r2SCAN+rVV10 predicts that RbY7Te20 (Cmcm) has a magnetic moment per atom of 0.00 μ_B/atom.